## amorphous In-Ga-Zn oxide (In:Ga:Zn = 3:1:1), O atom (of those within 4 Å) whose 1s level changes most at an O vacancy (charge +2)
r2SCAN with a full core hole results
remark: such values missed their lab check; a learned potential made the glass; some sites aren't minima in HSE06; some sites include a lasting rearrangement of the glass
O K-edge onset shift relative to the same atom without the defect, averaged over 34 sites: -0.10 eV
defect-induced shift of the O K-edge XAS onset for the same atom (lowest of 34 sites): -1.27 eV
ΔE$_{onset}$ (O K-edge XAS, same atom with defect minus without, max over 34 sites): 0.69 eV
O K-edge NEXAFS onset shift scatter (1σ, N = 34 sites): 0.39 eV
average defect-induced shift in the absorption onset of the O K edge, same atom with and without the defect, for the 5 absorbing sites bonded to 2 In, 1 Ga and 1 Zn: -0.04 eV

## amorphous In-Zn oxide (In:Zn = 1:2), O atom (neighbours Zn at 1.89 Å (which has 4 O), Zn at 1.90 Å (4 O), In at 2.19 Å (5 O); 3.12 Å from the defect) at an O vacancy (charge 0; the missing O was bonded to 2 In and 2 Zn; nearest metals Zn at 1.5 Å, Zn at 1.6 Å, In at 2.3 Å, In at 2.6 Å and Zn at 2.9 Å)
r2SCAN with half a core hole results
remark: such values missed their lab check; a learned potential made the glass
O K-edge absorption onset shift relative to the same atom without the defect: -0.47 eV
E$_{centroid}$(with defect) − E$_{centroid}$(without defect) for the same atom's O K-edge absorption: 0.06 eV

## am-InGaZnO$_{4}$, O atom (neighbours Ga at 1.85 Å (which has 4 O), Zn at 1.91 Å (4 O), In at 2.16 Å (5 O); 1.68 Å from the defect) at an O vacancy (charge +2; the missing O was bonded to 1 In, 1 Ga and 2 Zn; nearest metals Zn at 1.9 Å, Ga at 2.0 Å, Zn at 2.4 Å, In at 2.5 Å and Ga at 3.2 Å)
r2SCAN with half a core hole results
remark: such values missed their lab check; a learned potential made the glass
O K-edge absorption onset shift relative to the same atom without the defect: 1.11 eV
E$_{centroid}$(with defect) − E$_{centroid}$(without defect) for the same atom's O K-edge absorption: 0.46 eV

## non-crystalline In–Ga–Zn oxide with [In]:[Ga]:[Zn] = 2:3:1, O atom (of a hydroxyl; neighbours Ga at 1.88 Å (which has 5 O), In at 2.21 Å (6 O); H at 0.971 Å; 0.97 Å from the defect) at interstitial H (charge +1; as a hydroxyl; nearest metals Ga at 2.4 Å, In at 2.4 Å, Zn at 2.5 Å, Ga at 2.6 Å and Ga at 2.9 Å)
r2SCAN with a full core hole results
remark: such values missed their lab check; a learned potential made the glass
O K-edge absorption onset shift relative to the same atom without the defect: 2.00 eV
E$_{centroid}$(with defect) − E$_{centroid}$(without defect) for the same atom's O K-edge absorption: 0.66 eV

## amorphous oxide of Ga and Zn in the atomic ratio 1:2, O atom (neighbours Zn at 1.97 Å (which has 4 O), Zn at 1.97 Å (4 O), Zn at 1.98 Å (4 O), Zn at 2.25 Å (4 O); 2.31 Å from the defect) at an O vacancy (charge 0; the missing O was bonded to 4 Zn; nearest metals Zn at 1.7 Å, Zn at 1.8 Å, Zn at 2.0 Å, Zn at 3.1 Å and Zn at 3.3 Å)
r2SCAN with half a core hole results
remark: such values missed their lab check; a learned potential made the glass
O K-edge absorption onset shift relative to the same atom without the defect: -0.17 eV
E$_{centroid}$(with defect) − E$_{centroid}$(without defect) for the same atom's O K-edge absorption: -0.28 eV

## amorphous In-Ga oxide (In:Ga = 1:1), O atom (of a hydroxyl; neighbours Ga at 1.90 Å (which has 5 O), In at 2.08 Å (5 O); H at 0.966 Å; 0.97 Å from the defect) at interstitial H (charge +1; as a hydroxyl; nearest metals In at 2.5 Å, Ga at 2.5 Å, Ga at 2.7 Å, Ga at 3.1 Å and Ga at 3.1 Å)
r2SCAN with a full core hole results
remark: such values missed their lab check; a learned potential made the glass; includes a lasting rearrangement of the glass
O K-edge absorption onset shift relative to the same atom without the defect: 1.78 eV
E$_{centroid}$(with defect) − E$_{centroid}$(without defect) for the same atom's O K-edge absorption: 0.93 eV

## non-crystalline In–Ga–Zn oxide with [In]:[Ga]:[Zn] = 1:2:1, O atom (neighbours Ga at 1.78 Å (which has 4 O), Ga at 1.80 Å (4 O); 3.77 Å from the defect) at an O vacancy (charge 0; the missing O was bonded to 1 In and 2 Ga; nearest metals Ga at 1.4 Å, Ga at 1.5 Å, In at 3.3 Å, In at 3.4 Å and Ga at 3.5 Å)
LAK with a full core hole on r2SCAN geometries results
remark: such values missed their lab check; a learned potential made the glass; includes a lasting rearrangement of the glass
O K-edge absorption onset shift relative to the same atom without the defect: -0.62 eV
E$_{centroid}$(with defect) − E$_{centroid}$(without defect) for the same atom's O K-edge absorption: -0.08 eV

## amorphous oxide of In and Zn in the atomic ratio 1:5, O atom (neighbours Zn at 1.90 Å (which has 3 O), Zn at 1.94 Å (4 O), Zn at 1.98 Å (4 O), Zn at 2.03 Å (4 O); 3.02 Å from the defect) at an O vacancy (charge 0; the missing O was bonded to 1 In and 3 Zn; nearest metals In at 2.1 Å, Zn at 2.2 Å, Zn at 2.5 Å, Zn at 2.7 Å and Zn at 3.1 Å)
LAK with a full core hole on r2SCAN geometries results
remark: such values missed their lab check; a learned potential made the glass; it may ionize in a larger cell
O K-edge absorption onset shift relative to the same atom without the defect: -0.05 eV
E$_{centroid}$(with defect) − E$_{centroid}$(without defect) for the same atom's O K-edge absorption: 0.16 eV

## amorphous In-Zn oxide (In:Zn = 2:1), O atom (neighbours Zn at 1.92 Å (which has 3 O), In at 2.06 Å (6 O), In at 2.09 Å (4 O); 2.63 Å from the defect) at an O vacancy (charge +2; the missing O was bonded to 3 In; nearest metals In at 2.4 Å, In at 2.5 Å, Zn at 2.8 Å, In at 3.2 Å and In at 3.4 Å)
r2SCAN with a full core hole results
remark: such values missed their lab check; a learned potential made the glass
O K-edge absorption onset shift relative to the same atom without the defect: 0.01 eV
E$_{centroid}$(with defect) − E$_{centroid}$(without defect) for the same atom's O K-edge absorption: -0.23 eV

## non-crystalline In–Ga–Zn oxide with [In]:[Ga]:[Zn] = 1:1:2, hydroxyl's O at interstitial H (charge +1)
r2SCAN with half a core hole results
remark: such values missed their lab check; a learned potential made the glass; some sites include a lasting rearrangement of the glass
E$_{onset}$(defect) − E$_{onset}$(defect-free) for the O K edge of the same atom, averaged over the 4 sites bound to 1 Ga and 1 Zn: 2.18 eV
E$_{onset}$(defect) − E$_{onset}$(defect-free) for the O K edge of the same atom, averaged over the 7 sites bound to 2 In and 1 Zn: 2.11 eV
E$_{onset}$(defect) − E$_{onset}$(defect-free) for the O K edge of the same atom, averaged over the 3 sites bound to 1 In and 1 Ga: 1.97 eV
average defect-induced shift in the absorption onset of the O K edge, same atom with and without the defect, for the 3 absorbing sites bonded to 1 In, 1 Ga and 1 Zn: 2.22 eV
E$_{onset}$(defect) − E$_{onset}$(defect-free) for the O K edge of the same atom, averaged over the 9 sites bound to 1 In and 2 Zn: 2.17 eV
site-matched ΔE$_{0}$ of the O K edge onset relative to the pristine host, averaged over 3 sites bonded to 3 Zn: 1.95 eV

## am-Ga$_{2}$O$_{3}$, O atom (neighbours Ga at 1.92 Å (which has 4 O), Ga at 2.00 Å (4 O), Ga at 2.01 Å (5 O), Ga at 2.34 Å (5 O); 2.07 Å from the defect) at an O vacancy (charge +2; the missing O was bonded to 3 Ga; nearest metals Ga at 1.7 Å, Ga at 2.1 Å, Ga at 2.8 Å, Ga at 3.1 Å and Ga at 3.6 Å)
LAK with a full core hole on r2SCAN geometries results
remark: such values missed their lab check; a learned potential made the glass; includes a lasting rearrangement of the glass
O K-edge absorption onset shift relative to the same atom without the defect: -0.42 eV
E$_{centroid}$(with defect) − E$_{centroid}$(without defect) for the same atom's O K-edge absorption: -0.52 eV

## non-crystalline In–Ga–Zn oxide with [In]:[Ga]:[Zn] = 1:4:1, O atom (neighbours Ga at 1.83 Å (which has 5 O), Ga at 1.93 Å (6 O), Zn at 2.10 Å (4 O), Ga at 2.12 Å (5 O); 3.88 Å from the defect) at an O vacancy (charge +2; the missing O was bonded to 1 In, 1 Ga and 1 Zn; nearest metals Zn at 2.2 Å, In at 2.4 Å, Ga at 2.7 Å, Ga at 3.2 Å and Ga at 3.8 Å)
r2SCAN with a full core hole results
remark: such values missed their lab check; a learned potential made the glass
O K-edge absorption onset shift relative to the same atom without the defect: 0.23 eV
E$_{centroid}$(with defect) − E$_{centroid}$(without defect) for the same atom's O K-edge absorption: 0.16 eV